Computed values

PBEsol on HSE06 geometries gives Ir at the In position (IrIn) in bixbyite indium oxide [Ia-3, No. 206] (charge +2, spin 1, on the In site with 6 O at a mean 2.18 Å, about Ci symmetry, nucleus: Ir with 6 O at 1.90 to 2.02 Å, part of the defect and with the most spin) (remark: transition-metal guests' couplings missed their lab check; much of the isotropic part may be the PAW potential's error; the PAW potential made test molecules' isotropic parts too large; the orbital term is left out, and may be large; the isotropic part lacks core polarization) an isotropic ¹⁹³Ir hyperfine coupling a of -41.5 MHz.